Crystal	Space group	Case	Functional	Remark	Lattice constant c [Å]	Density [g/cm³]	Mean distance to the nearest neighbour [Å]	Shortest distance from Mn to its first shell of neighbours [Å]	Longest distance from Mn to its first shell of neighbours [Å]	Strain normal to the (100) plane [%]
Mn2FeNi	P4/mmm	+1% (100) biaxial strain	DFT-PBEsol	doubtful	3.532	9.007	2.420	2.420	2.471	-1.016